Computed values

[PET-OMat-S (machine-learned potential)] RuCrN2 [P3m1]: GH = 33.43 GPa, aggregate Young's modulus Y (VRH) = 95.20 GPa, elastic tensor component C11 = 231.2 GPa, elastic tensor component C12 = 183.0 GPa, elastic tensor component C13 = 179.5 GPa, elastic tensor component C33 = 378.2 GPa
[PET-MAD-S 1.6+D3(BJ) (machine-learned potential)] pyrite-type SnO2 [Pa-3]: GH = 118.7 GPa, aggregate Young's modulus Y (VRH) = 303.9 GPa, elastic tensor component C11 = 375.1 GPa, elastic tensor component C12 = 157.6 GPa, elastic tensor component C44 = 125.9 GPa, ν_VRH = 0.280 [measured: SnO2 (P42/mnm): shear modulus 98 GPa (polycrystal, 293 K), Young's modulus 263 GPa (298 K), Poisson's ratio 0.29 (298 K)]